Computed values

Sn3Te [P4/mmm, No. 123] by r²SCAN -> unit cell dimension a 4.389 angstrom, c 6.229 angstrom
Hf5C4N [C2/m], (100) surface, 14.1 Å film by r2SCAN+D3(BJ) -> DOS near EF (about ±0.2 eV) 0.307 states/eV per atom
CaTi2O4 [Cmcm, No. 63], Ba dopant on a Ca site, sublattice concentration 1/6 by r2SCAN+SOC (remark: doubtful: it includes the strain energy of another functional's geometry) -> substitution energy E_sub 2.03 eV
Ba5Ca [P4/mmm, No. 123], neutral Ca self-interstitial, 24-atom simulation cell, Ca-rich chemical potentials by rev-vdW-DF2 -> defect formation energy 1.44 eV
rhombohedral BiAlO3, Cu dopant on a Bi site, sublattice concentration 1/8 by TM (remark: doubtful: it includes the strain energy of another functional's geometry) -> substitution energy E_sub 4.01 eV
Mg2Sc6CO [Fm-3m, No. 225], Cd dopant on a Mg site, sublattice concentration 1/6 by r²SCAN -> unit cell dimension a 9.078 angstrom, ⟨dNN⟩ (dopant site, 12-fold coordination) 3.189 angstrom, atomic volume change ΔΩ/Ω0 -0.658 %
Ca2Pt4AgGa3 [P-4m2], Al substituting for Ga (5-fold site), 1 in 12 by r2SCAN+SOC -> DOS near EF (about ±0.4 eV) 0.351 states/eV per atom
Ga3Al2N2P3 [Cm, No. 8] by PET-OMat-S (machine-learned potential) -> ΔEf -0.48 eV per atom
fergusonite YNbO4 by r²SCAN -> mean bond length at the Y site for 8-fold coordination 2.359 angstrom
Sc2ZnGa [P4/mmm, No. 123], Sn dopant on a Ga site, sublattice concentration 1/8 by r2SCAN+SOC -> DOS near EF (about ±0.4 eV) 0.570 states/eV per atom
SrInSnH [P3m1] by PBEsol -> shear modulus (VRH average) 27.67 GPa, isotropic Young's modulus in the Voigt–Reuss–Hill (VRH) scheme 67.51 GPa, C11 101.1 GPa, C12 32.39 GPa, C13 19.75 GPa, C33 46.42 GPa
CsO3Br [R3m] by HSE06 -> theoretical smallest valence-to-conduction band gap at the same k-point 5.928 eV
trirutile MgBi2O6, (001) facet, 14.7-Å-thick slab by LAK -> theoretical band gap Eg 0.69 eV; vs experiment: bulk MgBi2O6 (trirutile, P42/mnm): band gap 1.61 eV
TaNi [P6_3/mmc, No. 194], Pd dopant on a Ni site, sublattice concentration 1/18 by HSE06 -> substitution energy E_sub -0.07 eV
Rh3BSn [I4/mcm, No. 140], (100) facet, 5.7-Å-thick slab by r²SCAN -> electron work function 4.30 eV
Y4CN [Imma, No. 74] by PBEsol -> DOS near EF (about ±0.4 eV) 0.881 states/eV per atom, shear modulus (VRH average) 43.29 GPa, isotropic Young's modulus in the Voigt–Reuss–Hill (VRH) scheme 109.6 GPa, Voigt-Reuss-Hill Poisson ratio ν_VRH 0.266, polycrystalline longitudinal sound velocity 5.205 km/s, S-wave velocity of the polycrystalline material 2.939 km/s